Computed values

- cubic Sc2O3 (Ia-3), N on O's site next to Zr on Sc's site, charge -2, C1 symmetry: RPBE at r2SCAN's lattice ⟨d(N–Sc)⟩ over 3 Sc neighbors of the defect N 2.087 Å